Calculated properties

When Ba2CuGa (R3m, no. 160) is calculated with r²SCAN+rVV10, the layer thickness d (between outermost atomic centres) is 4.04 angstrom, the relaxation strain of the exfoliated layer is 1.7 %, the bulk interlayer spacing is 8.72 angstrom and the shortest interlayer contact is 5.16 angstrom.